Simulation summary

Crystal; Space group; Theory; Formation energy per atom [eV/atom]
HfLa2O4; Fd-3m, no. 227; DFT (r2SCAN); -3.23
Li13Mn4P7O12; I-42m, no. 121; hybrid DFT (HSE06); -1.90
Sc2LaGe3; C2/c, no. 15; DFT (r2SCAN); -0.74
ThTe2I2; C2/m, no. 12; r²SCAN+rVV10; -1.17